Simulation summary

## Cl substituting for Sc at the coincidence interface of Al3Sc(111) with N-terminated wurtzite AlN(000-1), substituting on the most open Sc site, one solute atom per 1.16 nm², matched at 4:13 surface cells, rotated by 13.9°, AlN strained by 3.2% and 3.2%
DFT-r2SCAN results
remark: not checked against measurements; an idealized interface, with no sites tried inside the AlN; the solute relaxes over 1 Å off that site
energy of the segregated solute minus that of the solute on a substitutional site in bulk Al₃Sc: -2.34 eV